First-principles data

r2SCAN on r2SCAN+rVV10 geometries predicts that a surface Rh atom (bonded to 9 Rh, and to Hf of the adsorbate; level with the adsorbate-free surface's top heavy atom) beside intact adsorbed HfCl4 on pristine rhodium (111) substrate (surface coverage 1.01 nm⁻²) has an initial-state Bader charge of Rh (no core hole) of -0.38 e and a final-state Bader charge of Rh, including the core-hole charge of -0.44 e.